r2SCAN ΔSCF on HSE06 geometries run on SiO2 on Si(111), mean line of the regular Si atoms inside the amorphous SiO2 in a stack (remark: one small model of the interface; includes this model's interface dipole) finished: core-level Si 2p binding energy (from the valence band maximum of Si, calibrated to one measured line) = 103.26 eV
r2SCAN ΔSCF on HSE06 geometries run on Al-doped HfO2/SiO2 gate stack on Si(001), mean line of the regular Si atoms inside the Si in a stack (remark: one small model of the interface) finished: core-level Si 2p binding energy (from the valence band maximum of Si, calibrated to one measured line) = 99.28 eV